- amorphous indium-gallium oxide (1:2 In:Ga), Ga atom (bonded to 6 O at 1.89 to 2.28 Å), no defects, quench #2: r2SCAN with semicore states (remark: such values missed their lab check; a learned potential made the glass; the sign means little, as η is near 1) ⁷¹Ga quadrupole coupling constant (C_Q) -13.9 MHz
- melt-quenched amorphous InGaZnO4 (quench rate 3 K/ps), Ga atom (bonded to 5 O; to 4 O without the defect; 2.78 Å from the defect) at interstitial H (charge -1; as H on metal; nearest metals In at 1.8 Å, Ga at 2.1 Å, Ga at 2.6 Å, Ga at 2.8 Å and Ga at 2.8 Å): HSE06 on r2SCAN geometries (remark: such values missed their lab check; a learned potential made the glass; usually not the lowest form at this charge; includes a lasting rearrangement of the glass) ⁷¹Ga quadrupole coupling constant (C_Q) -10.0 MHz